First-principles data

crystal  system  functional  remark  In 1s BE shift (initial state only) vs. mean In BE of the defect-free film [eV]  ΔE_B(In 1s, initial state) with respect to the same site in the defect-free cell [eV]
In-Zn-O in the amorphous phase (In:Zn at. ratio 2:1)  In atom (bonded to 5 O; 3.43 Å from the defect) at an O vacancy (charge +2; the missing O was bonded to 3 In; nearest metals In at 2.4 Å, In at 2.5 Å, Zn at 2.8 Å, In at 3.2 Å and In at 3.4 Å)  r2SCAN  not checked against measurements; a learned potential made the glass; without the cell's charged background, about 0.2 eV higher per unit of positive charge; with the core hole its sign may differ  -0.03  0.09
amorphous In-Ga oxide (In:Ga = 3:1)  In atom (bonded to 5 O and 2 H; to 6 O without the defect; 1.86 Å from the defect) at an O vacancy holding two H (charge 0; as two H on metals; the missing O was bonded to 3 In and 1 Ga; nearest metals In at 2.1 Å, Ga at 2.2 Å, In at 2.3 Å, In at 2.4 Å and In at 3.3 Å)  r2SCAN  not checked against measurements; a learned potential made the glass; with the core hole its sign may differ  -0.02  0.27